Calculations on CsPt4Zn2 (space group P4/mmm) with GGA-PBE yield a net magnetic moment of 0.0 μB/atom.
With r²SCAN+rVV10, we obtain for VSbO5 (space group C2/c) a net magnetic moment of 0.0 μB/atom.
With r²SCAN+rVV10, we obtain for α-BeSO4 a net magnetic moment of 0.0 μB/atom.
Calculations on D011 Al3Ni with r²SCAN yield a net magnetic moment of 0.0 μB/atom.
Calculations on monoclinic BeCa2F6 (space group C2/c) with r²SCAN+rVV10 yield a net magnetic moment of 0.0 μB/atom.
With r²SCAN, we obtain for monoclinic Pd5B2 (space group C2/c) a net magnetic moment of 0.0 μB/atom.
Calculations on hexagonal Ca2H3Br (space group P63/mmc) with r²SCAN yield a net magnetic moment of 0.0 μB/atom.
Calculations on KLiWO4 (space group P63) with r²SCAN+rVV10 yield a net magnetic moment of 0.0 μB/atom.
Calculations on V3AsN (space group Cmcm) with r²SCAN yield a net magnetic moment of 0.0 μB/atom.
Calculations on orthorhombic Ga2Sr (space group Imma) with GGA-PBEsol yield a net magnetic moment of 0.0 μB/atom.
Calculations on LiNbOCl4 (space group C2) with r²SCAN+rVV10 yield a net magnetic moment of 0.0 μB/atom.
With r²SCAN, we obtain for UOTe (space group P4/nmm) a net magnetic moment of 0.7 μB/atom.
Calculations on monoclinic HgCs2I4 (space group P21/m) with r²SCAN+rVV10 yield a net magnetic moment of 0.0 μB/atom.
Calculations on monoclinic Sm2SrS2F4 (space group C2/m) with GGA-PBEsol (remark: 4f moments left out) yield a net magnetic moment of 0.0 μB/atom.
With r²SCAN, we obtain for BaTm2O4 (space group Pnma) (remark: 4f moments left out) a net magnetic moment of 0.0 μB/atom.
Calculations on rhombohedral Pt4Er3 (space group R-3) with r²SCAN (remark: 4f moments left out) yield a net magnetic moment of 0.0 μB/atom.
Calculations on orthorhombic BiPO4 (space group Cmcm) with r²SCAN yield a net magnetic moment of 0.0 μB/atom.
Calculations on cubic BeAu (space group Pm-3m) with GGA-PBE yield a net magnetic moment of 0.0 μB/atom.
With r²SCAN, we obtain for trigonal AlLaSi2 (space group P-3m1) a net magnetic moment of 0.0 μB/atom.
With r²SCAN+U, we obtain for trigonal NiCaTeO6 (space group P312) a net magnetic moment of 0.0 μB/atom.
Calculations on rhombohedral CaCN2 (space group R-3m) with r²SCAN+rVV10 yield a net magnetic moment of 0.0 μB/atom.
Calculations on monoclinic NdSBr (space group P21/c) with r²SCAN (remark: 4f moments left out) yield a net magnetic moment of 0.0 μB/atom.
With r²SCAN, we obtain for PdRhTe2 (space group P-3m1) a net magnetic moment of 0.0 μB/atom.
With r²SCAN, we obtain for CeIr2Si2 (space group I4/mmm) a net magnetic moment of 0.0 μB/atom.